DFT results

crystal, case, functional, remark, result
corundum (Al2O3), B at the Al position, DD-RSH-CAM, this charge state isn't settled, "distance from the B atom to its nearest neighbour, O (charge +4) 1.39 Å; displacement of the B atom from the lattice site (charge +4) 0.89 Å"
trigonal LiNbO3, B at the Nb position, DD-RSH-CAM, -, "distance from the B atom to its nearest neighbour, O (charge +4) 1.37 Å; displacement of the B atom from the lattice site (charge +4) 1.57 Å; distance from the B atom to its nearest neighbour, O (charge +3) 1.37 Å; displacement of the B atom from the lattice site (charge +3) 1.55 Å; distance from the B atom to its nearest neighbour, O (charge -2) 1.38 Å; displacement of the B atom from the lattice site (charge -2) 1.03 Å"